Simulation summary

rhombohedral bismuth(III) selenide, substitutional Rh on the Bi site (Rh(Bi)); HSE06; distance from the Rh atom to its nearest neighbour, Se (charge 0) 2.51 Å; displacement of the Rh atom from the lattice site (charge 0) 0.34 Å